Simulation summary

Crystal & Space group & System & Functional & Result \\
\hline
Fe$_6$Co & #139 & - & MACE-MPA-0 (machine-learned potential) & formation energy 0.0 eV/atom \\
La2Pd2Sn & P4/mbm & (101) surface, 12.2 Å film & PBEsol & work function 3.0 eV \\